According to r2SCAN+rVV10, (0001)-oriented wurtzite Al0.75Y0.25N between short-circuited carbon-terminated TaC(111) electrodes (8-cation-layer film, minority cations ordered in zigzag chains, NaCl-type TaC electrodes strained to the film's lattice, monodomain, sharp interfaces) (remark: the same calculation in HSE06 missed its lab check; the electrode is strained by up to 6.2%) has a Schottky barrier for electrons Φ_Bn (P away from the contact) of 1.19 eV, an electron injection barrier at the electrode to which the polarization points of 2.12 eV, a hole injection barrier at the electrode from which the polarization points away of 2.10 eV and a hole Schottky barrier height with polarization pointing toward the interface of 1.17 eV. At the TASK on r2SCAN+rVV10 geometries level, a wurtzite-phase AlN(0001) layer between two silver (001) contacts held at the same potential (8 cation layers thick, fcc Ag strained to match the film, abrupt interfaces, single domain) (remark: the same calculation in HSE06 missed its lab check; the electrode is strained by up to 7.0%; an electrode reconstructed) shows a Schottky barrier for electrons Φ_Bn (P away from the contact) of 4.93 eV, an electron injection barrier at the electrode to which the polarization points of 3.22 eV, a hole injection barrier at the electrode from which the polarization points away of 1.04 eV and a hole Schottky barrier height with polarization pointing toward the interface of 2.74 eV. At the PBEsol with a finer k-mesh on r2SCAN+rVV10 geometries level, a shorted capacitor of wurtzite ZnO (0001) between N-ended HfN(111) electrodes (8 cation planes thick, rock-salt HfN strained to fit the film, abrupt single-domain model) (remark: the same calculation in HSE06 missed its lab check; an electrode reconstructed; sensitive to the k-mesh; carriers spilled into the film in r2SCAN+rVV10, so barriers and fields reflect a pinned band edge, not the interface) shows a Schottky barrier for electrons Φ_Bn (P away from the contact) of -1.44 eV, an electron injection barrier at the electrode to which the polarization points of -0.21 eV, a hole injection barrier at the electrode from which the polarization points away of 2.15 eV and a hole Schottky barrier height with polarization pointing toward the interface of 0.91 eV. According to HSE06 band edges on the r2SCAN+rVV10 line-up, (0001)-oriented WZ GaN between two shorted SrNbO3(001) electrodes terminated by SrO planes (monodomain film of 8 cation layers, SrNbO3 in the cubic perovskite structure strained to match it, abrupt interfaces) (remark: this method missed its lab check; an electrode reconstructed; carriers spilled into the film in r2SCAN+rVV10, so barriers and fields reflect a pinned band edge, not the interface; in GaN, electron barriers came out too high and hole barriers too low) has a Schottky barrier for electrons Φ_Bn (P away from the contact) of 2.61 eV, an electron injection barrier at the electrode to which the polarization points of -0.17 eV, a hole injection barrier at the electrode from which the polarization points away of 0.63 eV and a hole Schottky barrier height with polarization pointing toward the interface of 3.41 eV.